DFT results

* Rh4Pt5Zn [P4/mmm, No. 123], (110)-oriented surface, slab thickness = 3.9 Å: PBEsol surface formation energy 2.38 J m-2
* Cd3ZnSe4 [Pmm2, No. 25]: M11 calculated widest band gap in the vicinity of the Fermi level 6.176 eV, calculated gap between the highest occupied and lowest unoccupied levels 6.176 eV
* RuFe2Al3 [P4/mmm, No. 123], (110)-oriented surface, slab thickness = 8.2 Å: HISS calculated energy band gap 0.00 eV
* RbKTlFeO4 [I-4]: r²SCAN (remark: not the ground state) effective mass of electrons 0.32 mₑ